According to DFT-PBEsol, SrCaHg4 (space group Cm) (remark: doubtful: the reference from which the result counts may be unsound) has an energy of mixing from CaHg2 and SrHg2 in the Imma structure of 6.974 meV/atom.